Computed values

compound; space group; case; theory; remark; result
glassy Ga2O3; -; "Ga atom (with a share of the trapped electrons; neighbours O at 1.89, 1.95 and 1.96 Å; nearest metal Ga at 2.42 Å; 3.6 Å from the defect) at interstitial H (charge -1; as a hydroxyl; nearest metals Ga at 2.6 Å, Ga at 2.6 Å, Ga at 2.8 Å, Ga at 2.9 Å and Ga at 3.1 Å)"; LAK on r2SCAN geometries; "such values missed their lab check; a learned potential made the glass; metals trap two of the electrons, and in HSE06 such forms are almost never as stable as charge +1; includes a lasting rearrangement of the glass"; "quadrupole coupling C_Q of ⁷¹Ga -27.9 MHz; field-gradient asymmetry η 0.35"
the reaction SiCl2SiCl3* → SiCl3* + SiCl2* on Si-terminated tetragonal MoSi2(112) precovered with 7.3 N per nm²; -; 1.24 nm² cell; r2SCAN+rVV10//rev-vdW-DF2; "the same calculation in rev-vdW-DF2 missed its lab check on clean surfaces' barriers; the layer has a lower arrangement that the search missed; the surface itself rearranges; may include a further rebuilding of the surface; a lower path, on which other bonds change too, may exist; the clean surface's value is doubtful"; energy of the transition state less that on the clean surface, both relative to the gas 1.08 eV
a-GaZnO (Ga:Zn = 5:1); -; "Ga atom (bonded to 4 O; 3.94 Å from the defect) at interstitial H (charge +1; as a hydroxyl; nearest metals Ga at 2.5 Å, Ga at 2.5 Å, Zn at 2.6 Å, Zn at 2.9 Å and Ga at 3.1 Å)"; DFT-r2SCAN; "not checked against measurements; a learned potential made the glass; without the cell's charged background, about 0.2 eV higher per unit of positive charge; with the core hole its sign may differ"; "initial-state Ga 1s binding-energy shift (relative to its element's mean in the defect-free film) 0.28 eV; initial-state Ga 1s binding-energy shift (relative to the same atom without the defect) 0.08 eV"
amorphous In-Ga-Zn-O (In:Ga:Zn = 2:1:2); -; nearest metal to an H on metal at interstitial H (charge -1); r2SCAN ΔSCF; "not checked against measurements; a learned potential made the glass; without the cell's charged background, about 0.2 eV higher per unit of positive charge; some sites include a lasting rearrangement of the glass; most sites probably have a lower form"; "core-level Zn 2p binding-energy shift (relative to its element's mean in the defect-free film, mean over 9 sites where that is Zn) -0.15 eV; core-level Zn 2p binding-energy shift (relative to its element's mean in the defect-free film, lowest of 9 sites where that is Zn) -0.72 eV; core-level Zn 2p binding-energy shift (relative to its element's mean in the defect-free film, highest of 9 sites where that is Zn) 0.35 eV"
the reaction Ir(MeCp)(cod)(g) + 127/8 O2(g) → Ir(s) + 14 CO2(g) + 23/4 H2(g) + 15/4 H2O(g); -; cod: 1,5-cyclooctadiene; ωB97M(2) with measured sublimation enthalpies; the same calculation in ωB97M-V missed its lab check; reaction enthalpy at 298 K -66.29 eV
amorphous Al2O3 with 7.2 F per nm²; -; F atom (bonded to C, and to Al of the surface) of intact adsorbed CHF3, coverage 0.90 per nm²; r2SCAN on r2SCAN+rVV10 geometries; "one small patch, and a learned potential made the glass; the surface is metastable, as it has a lower form"; "Bader charge of F (ground state) -0.69 e; Bader charge of F (with the core hole, counting its charge) 0.03 e; adsorbate's gain of Bader electrons with the core hole (which overstates the charge transfer) 0.08"
isolated neutral Rb–Ru atom pair; -; lowest state found, E(AB) − E(A) − E(B); scalar-relativistic r2SCAN; not checked against measurements; "interaction energy (1.3 Å apart) 48.62 eV; interaction energy (1.4 Å apart) 31.22 eV; interaction energy (1.5 Å apart) 19.59 eV; interaction energy (1.6 Å apart) 12.00 eV; interaction energy (1.8 Å apart) 4.090 eV; interaction energy (2 Å apart) 1.191 eV"
a-InGaO (In:Ga = 3:1); -; O atom (bonded to 3 In at 2.04 to 2.07 Å), pristine structure from quench run 3; r2SCAN with semicore states; "such values missed their lab check; a learned potential made the glass"; quadrupole coupling C_Q of ¹⁷O 5.69 MHz
a-InGaZnO4 (low density, 5.53 g/cc); -; "Zn atom (bonded to 4 O; 3.46 Å from the defect) at an O vacancy (charge +2; the missing O was bonded to 1 Ga and 3 Zn; nearest metals Ga at 2.3 Å, Zn at 2.6 Å, Zn at 3.1 Å, Zn at 3.5 Å and Ga at 3.6 Å)"; DFT-r2SCAN; "not checked against measurements; a learned potential made the glass; without the cell's charged background, about 0.2 eV higher per unit of positive charge; with the core hole its sign may differ"; "initial-state Zn 1s binding-energy shift (relative to its element's mean in the defect-free film) -0.13 eV; initial-state Zn 1s binding-energy shift (relative to the same atom without the defect) -0.11 eV"
clean TiN(100); -; inhibitor layer of butyltrihydroxysilane (bound by Si(nBu)(OH)3 → SiC4H11O3* + ½ H2), 1.78 nm² of surface per supercell; r2SCAN+rVV10; "this method missed its lab check on layers' densities and losses; its electronic state is in doubt"; "reaction energy per added molecule (from 3.9 to 4.5 per nm²) -3.38 eV; reaction energy per added molecule (from 4.5 to 5 per nm²) -3.20 eV; reaction energy per added molecule (from 5 to 5.6 per nm²) -3.30 eV"
Zr-doped ZnO (P63mc, 6.25% of Zn sites substituted, 2.6×10²¹ cm⁻³); -; periodic dopants in charge state q = 0, undoped lattice parameters from r2SCAN, w/o SOC; DFT-r2SCAN; not checked against measurements; "Fermi level above the conduction band edge (undoped host with as many electrons in rigid bands) 2.400 eV; density of states at the Fermi level (undoped host with as many electrons in rigid bands) 5.1e+21 per eV per cm³"
fourth transition state in the aqueous oxidation of the Ge-Sn bond of GeF3-SnH3 (a cluster model of GeSn) by peracetic acid; -; "3 further explicit waters, etchant at 1 mol/L, multistep oxidation; at this point: Sn-O forms and Sn-O breaks"; ωB97M-V/SMD//B3LYP-D4; -; "intrinsic atomic orbital charge on the central Ge 1.00 e; intrinsic atomic orbital charge on the leaving Sn 1.02 e"
gaseous Te(SiH3); -; name: (silyl)tellurium; CCSD(T)//ωB97X-D3(BJ); not checked against measurements; "vertical ionization energy 8.69 eV; adiabatic ionization energy 8.50 eV; vertical electron affinity 2.28 eV; adiabatic electron affinity 2.38 eV; anion vertical detachment energy 2.52 eV"
carbon (C); Fd-3m, cubic; ordered substitutional alloy with Ga occupying 1/16 of the C sites, electrically neutral F-43m cell of C15Ga, shear loading along [11-2] on (111), fully relaxed apart from the imposed shear; DFT-r2SCAN; -; "strain energy (at 21% shear strain) 237.5 meV/atom; strain energy (at 22.8% shear strain) 273.0 meV/atom; strain energy (at 23.6% shear strain) 290.6 meV/atom; strain energy (at 24.1% shear strain) 295.0 meV/atom"
Al-doped β-Ga2O3 (C2/m, 2.5% of Ga sites substituted, 9.5×10²⁰ cm⁻³); -; periodic supercell, dopant charge state q = 0, site next to 6 O, undoped r2SCAN cell parameters, site point group m, SOC not included; LAK on r2SCAN geometries; "not checked against measurements; another form is close in energy, and other methods may prefer it"; dopant scattering potential for electrons (rms matrix element times cell volume, between states 0.67 Å⁻¹ apart and 1.19 eV from the band edge) 25 eV Å³
Ni-doped Pt(111) (one substitutional dopant, site 2.3 Å below the surface); -; -; rev-vdW-DF2; "this method missed its lab check on pure metals; magnetic, but relaxed without spin"; substitution energy (Ni taken from ferromagnetic solid Ni, Pt returned to solid Pt) -0.22 eV